Computed values

Formula, Symmetry, Case, Method, Remark, Formation energy with Fermi level in mid gap [eV], Most stable charge with Fermi level in mid gap [e]
rhombohedral Bi2Se3, "R-3m, rhombohedral", "Se-site N, Wyckoff 6c, CN = 3 (Bi), d_avg = 2.85 Å, μ_i = μ_i(elemental phase)", r2SCAN+rVV10 with HSE06 band edges, not checked against measurements, 2.86, -1